Computed values

Cs6Tl3Ti3Br17Cl (space group I4mm) by r²SCAN+rVV10 -> maximum local spin moment 0.918 Bohr magnetons
CdCo2F6 (space group P-31m), (10-10) slab, 17.9 Å film by LDA+U -> maximum local spin moment 2.757 Bohr magnetons
Ga2BP3 (space group P3m1), neutral Va_B center (site 1 of 2), 48-atom cell by DD-r²SCANH -> maximum local spin moment 0.142 Bohr magnetons
MnTa2S4Se2 (space group P3m1), vanadium atom occupying a tantalum lattice site (site 1 of 2), 1 in 8 by r²SCAN+rVV10 (remark: not the ground state) -> maximum local spin moment 3.359 Bohr magnetons